2-atom niobium cluster on the (110) surface of molybdenum, lowest-energy geometry found, no chemical reaction with the support / PBEsol (remark: the same calculation in r2SCAN+rVV10 missed its lab check) / binding energy per atom against isolated adatoms (positive if bound) 0.31 eV / energy to detach one atom as an isolated adatom 0.62 eV / energy per atom relative to the bulk metal 0.55 eV
hydroxylated alpha-Al2O3 (0001) carrying 15.3 × 10¹⁴ bridging OH/cm², band of the Al-O stretch of O bonded to two Al and Ru (mixed with the bend of CH bonded to two C and Ru; one mode per cell) at the reacting site after the step O-H* + Ru(EtCp)2 → O-Ru(EtCp)* + EtCpH, supercell cross-section 1.4 nm² / r2SCAN+rVV10 (remark: not checked against measurements; the product may have lower forms) / infrared intensity (per cell, field normal to the surface) 9.6 km/mol
low-quartz SiO2(0001) with 9.7 geminal silanols per square nanometre, in which 6.3 OH per square nanometre have been exchanged for F, one impact of a neutral 50 eV Ar atom, incident along the normal, aimed at a point 0.1 Å from the highest Si atom, on a line that passes 1.10 Å from F 0.1 Å above the top and 1.50 Å from O 0.4 Å below the top, slab at 0 K, at the moment of the greatest force on the projectile / r2SCAN (remark: not checked against measurements; one trajectory, not a mean) / potential energy (relative to the slab at rest and the projectile far away) 18.68 eV
otherwise clean Ge(001)-2×1, reaction F* + H* → HF(g) (recombinative desorption) at facing atoms of two dimer rows (Ge-F and Ge-H), 2.56 nm² cell / HSE06-D3(BJ)//r2SCAN+rVV10 (remark: not checked against measurements) / reaction energy (to the separated products) 1.08 eV / reaction energy (to the adsorbed products, before desorption) 0.77 eV / desorption energy of the gaseous product 0.30 eV
molybdenum disilicide in No. 139, cleavage fracture on a (001) plane decorated with Ti_Mo substitutional defects, C11b structure, Ti sheet of 2.44 nm⁻² or 1 per 4 primitive surface cells, uncharged cell, fracture plane between atomic layers spaced 1.33 Å, Si outermost on each face / r2SCAN / traction (at a rigid opening of 2.2 Å) 5.01 GPa
amorphous gallium zinc oxide with an atomic Ga:Zn ratio of 5:1, Ga atom (bonded to 4 O; 2.98 Å from the defect) at interstitial H (charge -1; as H on metal; nearest metals Zn at 1.6 Å, Ga at 1.7 Å, Ga at 3.0 Å, Ga at 3.1 Å and Ga at 3.6 Å) / r2SCAN (remark: such values missed their lab check; a learned potential made the glass; usually not the lowest form at this charge; the sign means little, as η is near 1) / quadrupole coupling C_Q of ⁷¹Ga -18.9 MHz / field-gradient asymmetry η 0.95
substrate-free Hf0.5Zr0.5O2 film 6 cation layers thick, cut parallel to the (001) plane of the monoclinic P21/c crystal, Hf and Zr in alternate planes, 2×1 cell, bare, doped with 1 Si for Hf per 53 Å² cell, dopants in the middle layers / r2SCAN+rVV10 (remark: not checked against measurements; the k-mesh can miss a band edge) / ionisation energy (face with the higher vacuum level before doping) 7.80 eV / ionisation energy (face with the lower vacuum level before doping) 7.36 eV / electron affinity (face with the higher vacuum level before doping) 3.79 eV / electron affinity (face with the lower vacuum level before doping) 3.35 eV / theoretical band gap (counting any surface states) 4.01 eV
product complex of the gas-phase reaction Mo(N(CH3)2)4 + cyclo[NHSiH2NHSiH2] → Mo(cyclo[NSiH2NHSiH2])(N(CH3)2)3 + HN(CH3)2, singlet; second reactant: a molecular model of a silazane ring of two Si; surface modeled: silicon nitride / r2SCAN-D4//ωB97X-D3(BJ) (remark: not checked against measurements; a structure keeps a stray imaginary mode) / enthalpy at 298 K relative to the separated reactants -39.0 kJ/mol